Calculations on the anti-CdI2-type dititanium oxide(10-10) surface (7.7 Å thin film) with r2SCAN meta-GGA yield an electron work function of 3.8 eV.

With r2SCAN meta-GGA, we obtain for the CsCl-type rhodium aluminide(110) surface (12.7 Å thin film) an electron work function of 5.0 eV.

Calculations on the NbHf4C5(110) surface (I4/mmm, no. 139) (6.9 Å thin film) with rev-vdW-DF2 yield an electron work function of 4.1 eV.

With DFT (PBE), we obtain for the (001) surface of Ta2V (Fmmm) (19.9 Å film) an electron work function of 4.8 eV.

With DFT (PBEsol), we obtain for the B2AlAsSb2(11-20) surface (P3m1, no. 156) (5.7 Å thin film) an electron work function of 5.1 eV.

Calculations on the C3Si5(11-20) surface (R3m, no. 160) (7.9 Å thin film) with r2SCAN meta-GGA yield an electron work function of 4.8 eV.

With DFT-LDA, we obtain for a 2D form of cobalt diiodide (CoI2) (P-3m1, no. 164) (1 layer thick) an electron work function of 4.6 eV.

Calculations on the rock-salt scandium monosulfide(110) surface (3.6 Å thin film) with r2SCAN meta-GGA yield an electron work function of 3.0 eV.